## Ti5Si3 (P63/mcm, #193), vacancy-assisted Bi migration, substituting for Ti, as a complex with a vacant Ti site
RPBE on r²SCAN geometries results
remark: not checked against measurements
solute–vacancy binding enthalpy at 0 K (positive when the pair is bound): 0.40 eV

## amorphous In-Ga oxide (In:Ga = 1:1), O atom (bonded to 2 In and 1 Ga; 1.66 Å from the defect) at interstitial H (charge +1; as a hydroxyl; nearest metals In at 2.4 Å, Ga at 2.4 Å, Ga at 2.5 Å, In at 2.6 Å and In at 3.8 Å)
HSE06 on r²SCAN geometries results
remark: such values missed their lab check; a learned potential made the glass; the sign means little, as η is near 1
¹⁷O QCC (C_Q): -4.12 MHz

## hydroxylated (0001)-oriented α-Al2O3 slab with 5.1 singly coordinated and 5.1 bridging OH groups per nm², C atom (bonded to H and 2 C; one of 5 alike) of intact adsorbed aniline, adsorption density 0.73 nm⁻²
HSE06 ΔSCF on r²SCAN+rVV10 geometries results
remark: at best metastable, as a reacted form is lower; a bond of the surface opens
C 1s BE (vs. E_vac of the adsorbate-free surface, one-point calibration to experiment): 291.33 eV

## OsAl (Pm-3m), I trapped at a vacancy of Al, I next to 8 Os and 6 Al
r2SCAN results
ħω_min of the three I normal modes (frozen host): 24 meV
second-lowest of the three local vibrational mode energies of I (host atoms fixed): 24 meV
highest I vibrational frequency ħω in the rigid-lattice approximation: 24 meV

## bare GaAs(110), O atom (in H2O; bonded to 2 H, and to Ga of the surface; donating an H bond to O) of reacted H2O2 (split into H2O (on Ga) and O (on As and Ga)), coverage 0.74 per nm²
r²SCAN+rVV10 results
remark: other products may be lower
O-H bond length (min): 0.96 angstrom
largest bonded O–H distance: 1.01 angstrom
O(adsorbate)-Ga(surface) bond distance: 2.10 angstrom
d(H···O) of the donated H-bond: 1.66 angstrom
z coordinate relative to the highest non-hydrogen atom of the slab without adsorbate: 1.0 angstrom

## Ni2Al3 (P-3m1), S trapped at a vacancy of Ni, S next to 7 Al
RPBE on rescaled r²SCAN geometries results
remark: not checked against measurements; the lowest interstitial has a host atom off its site, which may take a high barrier to reach; in the undisturbed crystal it would dissolve less, bind to vacancies more strongly and perhaps move faster
interstitial S–vacancy binding energy without zero-point correction (positive = attractive): 1.23 eV
vacancy trap binding energy for the sulfur interstitial (attraction positive, r2SCAN ZPVE included): 1.23 eV

## an O vacancy with added H near the interface of orthorhombic Hf0.5Zr0.5O2(100) on amorphous SiO2, 1.9 Å into the amorphous SiO2 from interface 1
HSE06 results
remark: one site in one model; the passivant doesn't stay bonded at the defect; not checked against measurements
defect passivation reaction energy, H2 molecule chemical-potential reference, exothermic negative, E_F at midgap of orthorhombic Hf0.5Zr0.5O2: -1.22 eV

## bare wurtzite ZnO(10-10), ordered monolayer of the thiol C12H23F3S (R-SH → RS* + H*, R = 12,12,12-trifluorododecyl, H* on a surface anion), 2.39 molecules per nm², 2 per cell
rev-vdW-DF2 results
number of gauche defects in the tails: 0 per cell
average number of bonds to the surface: 2 per molecule
mean S_ads–Zn_surf bond length: 2.41 angstrom